compound	symmetry	method	reflectance (450 nm) [%]	reflectance (550 nm) [%]	reflectance (633 nm) [%]	reflectance (650 nm) [%]
rhombohedral SnPdRh2Sc4	R-3m	r²SCAN	37	31	39	43